Simulation summary

compound, symmetry, theory, theoretical absorption threshold measured from the band-gap energy [eV], absorption threshold for vertical transitions at α = 10 μm⁻¹ [eV], coefficient of direct absorption for 589 nm light [per μm], η_max of an ideal 0.5 μm thick solar cell (direct transitions only) [%]
monoclinic CuScS2, C2/m, r2SCAN shifted to the HSE06 gap, 0.49, 2.55, 0.083, 13.7
monoclinic CaAgNiF6, C2/c, r2SCAN+U shifted to the HSE06 gap, 0.11, 2.21, 8.1, 21.7